First-principles data

Calculations on Ru2AgNi (#99) with SCAN yield an atomic volume of 13.5 A^3/atom. With PET-MAD-S 1.6 (machine-learned potential), we obtain for Pb4S3Se (I4/mmm) an atomic volume of 27.5 A^3/atom. Calculations on SrYAgSe3 (#63) with PET-OMAD-S (machine-learned potential) yield an atomic volume of 24.6 A^3/atom. With r²SCAN, we obtain for RbIn2TlSe4 (#187) an atomic volume of 28.0 A^3/atom.